DFT results

crystal, space group, system, method, distance between the chlorine and oxygen atoms in the most energetically favorable arrangement found [Å]
copper dialuminide (CuAl2), I4/mcm, "defect pair of interstitial oxygen and off-center chlorine substituting for aluminum, structure: θ phase, supercell size: 96 sites", DFT (r2SCAN), 2.93